First-principles data

bismuth telluride, ultrathin sheet, untwisted bilayer, Te over a subsurface Te site of the other layer by HSEsol => ionization energy 5.32 eV
MoS2, sheet by vdW-DF-cx => ionization energy 5.95 eV
MoTe2, sheet, two layers, turned 180°, Te over a hollow by HSE06@PBE (remark: doubtful: the step to a band edge, which was taken from another method's bands, may not hold here) => ionization energy 4.97 eV
Sb2SeTe2, sheet, two layers, parallel, Se over Te by PBE+D3(BJ) (remark: doubtful) => ionization energy 4.37 eV
ScSbTe3, sheet, two layers, parallel, Te over Sb by PBE+D3(BJ) (remark: doubtful) => ionization energy 3.45 eV
bismuth sulfide, ultrathin sheet, bilayer, parallel stacking, S over Bi by LDA => ionization energy 6.29 eV
lead selenide, ultrathin sheet, bilayer, parallel stacking, Pb over Se by rVV10 (remark: doubtful) => ionization energy 6.33 eV
SnBiSbTe4, sheet, two layers, turned 180°, Te over a deeper Te by rev-vdW-DF2 (remark: doubtful) => ionization energy 4.95 eV
Bi1 S1 Sb1 Te2, ultrathin sheet by optB88-vdW => ionization energy 5.32 eV
molybdenum diselenide, ultrathin sheet, bilayer, one layer rotated by 180°, Se at the hollow site by HSE06@PBE => ionization energy 5.23 eV
indium monosulfide, ultrathin sheet by PBEsol+D3 => ionization energy 6.55 eV
Bi2 Se2 Te1, ultrathin sheet, 180°-twisted bilayer, Se-on-Bi stacking by LAK => ionization energy 5.75 eV
Bi2SeTe2, sheet, two layers, turned 180°, Te over Te by vdW-DF-cx => ionization energy 5.27 eV
WSSe, sheet, two layers, parallel, Se over W by HSE06 (remark: doubtful) => ionization energy 6.06 eV
Ga1 In1 S2, ultrathin sheet, bilayer, one layer rotated by 180°, S at the hollow site by LDA (remark: doubtful) => ionization energy 5.76 eV
tungsten disulfide, ultrathin sheet, bilayer, one layer rotated by 180°, S directly above S by LDA => ionization energy 5.80 eV
copper(I) iodide, ultrathin sheet, bilayer, one layer rotated by 180°, I at the hollow site by PBEsol+D3(BJ)+SOC => ionization energy 4.40 eV
platinum diselenide, ultrathin sheet, bilayer, one layer rotated by 180°, Se over deeper-lying Se by HSEsol (remark: doubtful) => ionization energy 5.44 eV
hafnium disulfide, ultrathin sheet, bilayer, one layer rotated by 180°, S directly above S by HSE06@PBE => ionization energy 6.87 eV
In2SeS, sheet, two layers, parallel, S over a hollow by r2SCAN+D3(BJ) (remark: doubtful) => ionization energy 5.97 eV
BSb, sheet, two layers, parallel, Sb over B by rev-vdW-DF2 (remark: doubtful) => ionization energy 4.80 eV
WSeTe, sheet, two layers, turned 180°, Se over a hollow by HSE06@PBE (remark: doubtful) => ionization energy 4.25 eV
Sb1 Sc1 Se1 Te2, ultrathin sheet by PBE+D3(BJ) (remark: doubtful) => ionization energy 5.63 eV
tin disulfide, ultrathin sheet by rVV10 => ionization energy 6.85 eV